DFT results

compound & case & method & remark & electric quadrupole interaction constant C_Q(⁶⁷Zn) [MHz] & η (EFG) \\
\hline
a-InGaZnO4 & Zn atom (bonded to 4 O; 2.50 Å from the defect) at interstitial H (charge +1; as a hydroxyl; nearest metals In at 2.5 Å, Ga at 2.5 Å, Zn at 2.5 Å, In at 2.5 Å and In at 3.0 Å) & DFT (r2SCAN) & such values missed their lab check; a learned potential made the glass; the sign means little, as η is near 1 & -23.5 & 0.97 \\